- Y5Co2Cu (Fmmm, No. 69), neutral Cu-on-Co antisite defect (CuCo), 32-atom cell, from the pure elements: PET-OMat-S (machine-learned potential) energy of formation 0.18 eV
- La2Y2Sc2O9 (Cm, No. 8), neutral O vacancy (VO) (site 6 of 9), 30-atom cell, from the pure elements: r²SCAN+rVV10 energy of formation 6.59 eV
- CaB2H8 (P42/m, No. 84), neutral H vacancy (VH) (site 3 of 3), 44-atom cell, from the pure elements: PET-OMat-S+D3(BJ) (machine-learned potential) energy of formation 2.03 eV
- RbCa2Cl5 (Immm, No. 71), neutral interstitial O (O_i), 32-atom cell, from the pure elements: AM05 (remark: doubtful: it includes the strain energy of another functional's geometry) energy of formation 0.71 eV
- ZrSHCl (R3m, No. 160), neutral Zr vacancy (VZr), 28-atom cell, from the pure elements: HSE06+D3(BJ) (remark: doubtful: it includes the strain energy of another functional's geometry) energy of formation 6.81 eV
- Mg14MnBi (P-6m2), neutral Mg vacancy (next to 2 Bi and 10 Mg), 32-atom cell, from the pure elements: r2SCAN meta-GGA energy of formation 0.51 eV
- Sc6NbO12 (R-3), neutral Sc vacancy, 38-atom cell, from the pure elements: WC (remark: doubtful: it includes the strain energy of another functional's geometry) energy of formation 12.16 eV
- HfTi7C2N2 (Pmm2), neutral Ti vacancy (site 2 of 5), 36-atom cell, from the pure elements: optB88-vdW (remark: doubtful: it includes the strain energy of another functional's geometry) energy of formation 3.87 eV
- Ba3Sc2O7 (I4/mmm, No. 139), neutral Ba vacancy (VBa) (12-fold site), 24-atom cell, from the pure elements: r2SCAN meta-GGA energy of formation 10.44 eV
- VMo3Ga2C2 (P3m1, No. 156), neutral Ga-on-vanadium antisite defect (Ga_V), 32-atom cell, from the pure elements: OFR2 (remark: doubtful: it includes the strain energy of another functional's geometry) energy of formation 2.72 eV
- Sr4HfO6 (R-3c, No. 167), neutral Hf vacancy (VHf), 44-atom cell, from the pure elements: r²SCAN+D3(BJ) (remark: doubtful: it includes the strain energy of another functional's geometry) energy of formation 15.15 eV
- Ca3PtGa3Sn2 (P31m, No. 157), neutral Sn-on-Ga antisite defect (SnGa), 27-atom cell, from the pure elements: DFT (PBEsol) energy of formation -0.10 eV
- SrRu2IrGa4 (R-3m, No. 166), neutral Ir vacancy (VIr), 32-atom cell, from the pure elements: HSE06 hybrid DFT (remark: doubtful: it includes the strain energy of another functional's geometry) energy of formation 1.13 eV
- SrRh2Sn2 (P4/nmm, No. 129), neutral Rh-on-Sn antisite defect (RhSn) (4-fold site), 30-atom cell, from the pure elements: PET-OMat-S (machine-learned potential) energy of formation 1.19 eV
- Sr3Ta4O12 (Im-3, No. 204), neutral interstitial N (N_i), 38-atom cell, from the pure elements: HSE06 hybrid DFT (remark: doubtful: it includes the strain energy of another functional's geometry) energy of formation 1.31 eV
- KAuCdSe2 (P-1, No. 2), neutral Se vacancy (VSe), 30-atom cell, from the pure elements: r2SCAN meta-GGA energy of formation 2.09 eV
- Ca2RhPt3Sn4 (P-4m2, No. 115), neutral Pt-on-Sn antisite defect (PtSn) (site 2 of 3), 30-atom cell, from the pure elements: r2SCAN meta-GGA energy of formation 0.50 eV
- Ca5Mg (P-6m2, No. 187), neutral interstitial H (H_i), 24-atom cell, Mg-rich: r²SCAN+D3(BJ) energy of formation -0.99 eV
- Sc2AgGa (Fm-3m), neutral Sc vacancy, 32-atom cell, from the pure elements: HSE06 hybrid DFT (remark: doubtful: it includes the strain energy of another functional's geometry) energy of formation 2.15 eV
- Y2PtPd5 (Pbam, No. 55), neutral Pt-on-Y antisite defect (PtY), 32-atom cell, from the pure elements: OFR2 (remark: doubtful: it includes the strain energy of another functional's geometry) energy of formation 3.59 eV
- Pb5Sn3SSe7 (Pm), neutral Pb-on-Se antisite (site 1 of 7), 32-atom cell, from the pure elements: DFT (PBEsol) energy of formation 2.49 eV
- In4Ga3As4Sb3 (Cm, No. 8), neutral Sb vacancy (VSb) (site 2 of 3), 42-atom cell, from the pure elements: DFT-LDA (remark: doubtful: it includes the strain energy of another functional's geometry) energy of formation 1.65 eV
- NbAu2Ag (Cm), neutral Nb vacancy, 36-atom cell, from the pure elements: r²SCAN+SOC (remark: doubtful: it includes the strain energy of another functional's geometry) energy of formation 1.38 eV
- RhTe6Cl3 (R-3c), neutral Te interstitial, 40-atom cell, from the pure elements: rVV10 energy of formation 1.05 eV
- Cs3RbAu2P2 (Pm, No. 6), neutral P vacancy (VP) (6-fold site), 32-atom cell, from the pure elements: PET-OMat-S (machine-learned potential) energy of formation 2.28 eV
- Sc3AgAl3Ge2 (P31m, No. 157), neutral Al vacancy (VAl), 27-atom cell, from the pure elements: DFT (PBEsol) energy of formation 0.97 eV
- YSc7N8 (Fm-3m, No. 225), neutral Sc vacancy (VSc) (site 1 of 2), 32-atom cell, from the pure elements: BEEF-vdW (remark: doubtful) energy of formation 8.72 eV
- Ca6AuAg (I4/mmm, No. 139), neutral interstitial Ar (Ar_i), 32-atom cell, from the pure elements: PET-OMAD-S (machine-learned potential) energy of formation 1.12 eV
- Ag2In2SO3 (Pm, No. 6), neutral Ag vacancy (VAg) (next to 1 O and 1 S), 32-atom cell, from the pure elements: BEEF-vdW (remark: doubtful: it includes the strain energy of another functional's geometry) energy of formation 0.16 eV
- NiAu7 (Fm-3m, No. 225), neutral Au vacancy (VAu) (next to 12 Au), 32-atom cell, Ni-rich: r2SCAN meta-GGA energy of formation 0.35 eV
- Sr3Ga3N5 (P-1, No. 2), neutral N vacancy (VN) (site 2 of 5), 44-atom cell, from the pure elements: r²SCAN+D3(BJ) energy of formation 2.70 eV
- Cu2SiSe4 (I-42m, No. 121), neutral Cu vacancy (VCu), 35-atom cell, from the pure elements: SevenNet-0 (machine-learned potential) energy of formation 1.18 eV